crystal	space group	theory	r2SCAN band gap before spin-orbit correction [eV]
orthorhombic PdCsCl3	Ibam	r²SCAN	1.69
C10H6Cd2O10	C2/c	r²SCAN	3.19